When V_Si near SiO2/4H-SiC on the polar (0001) and (000-1) faces (distance 3.2 Å into the 4H-SiC layer from interface 1, 4H-SiC Si-face (0001) / SiO2, site with 4 bonds to C) is calculated with HSE06 (remark: one site in one model; this method missed its lab check), the isotropic C-13 hyperfine coupling of the atom with the largest spin density, charge state -1 is 42.4 MHz.